Calculated properties

At the r²SCAN+rVV10 level, Cu2CdSnTe4 (101) covered by Ag (111), fit 3 shows a d_min (film–substrate) of 2.76 Å and an interface dipole barrier of -0.307 eV. According to r²SCAN+rVV10, SrSnO3 (001) covered by LuPd (110) has a d_min (film–substrate) of 2.06 Å and an interface dipole barrier of -0.597 eV. At the r²SCAN+rVV10 level, Fm-3m Pd(110) on Pm-3m LaAlO3(110) shows a d_min (film–substrate) of 1.99 Å and an interface dipole barrier of 0.431 eV. According to r²SCAN+rVV10, LaYO3 (100) covered by LiPd (10-10) has a d_min (film–substrate) of 1.95 Å and an interface dipole barrier of 1.48 eV. At the r²SCAN+rVV10 level, As2Te3 (201) covered by Cu (100), fit 2 shows a d_min (film–substrate) of 2.36 Å and an interface dipole barrier of -0.166 eV. According to r²SCAN+rVV10, BaSe3 (100) covered by TaN (10-11) [P-6m2], fit 3 has a d_min (film–substrate) of 2.42 Å and an interface dipole barrier of -0.698 eV. At the r²SCAN+rVV10 level, Tm2O2S (0001) covered by Sc2C (0001) shows a d_min (film–substrate) of 2.09 Å and an interface dipole barrier of 2.35 eV. At the r²SCAN+rVV10 level, AlP (110) covered by TbMg (110) shows a d_min (film–substrate) of 2.71 Å and an interface dipole barrier of -0.861 eV. According to r²SCAN+rVV10, InSbS3 (001) covered by TiAl3 (101) has a d_min (film–substrate) of 2.30 Å and an interface dipole barrier of 0.147 eV. According to r²SCAN+rVV10, Fm-3m Al(100) on C2/c SrGa4O7(110) has a d_min (film–substrate) of 1.76 Å and an interface dipole barrier of 0.941 eV. According to r²SCAN+rVV10, MgAl2O4 (100) covered by hexagonal CuAlO2 (10-10) has a d_min (film–substrate) of 1.81 Å. At the r²SCAN+rVV10 level, NiSb (0001) covered by In (101) shows a d_min (film–substrate) of 2.48 Å.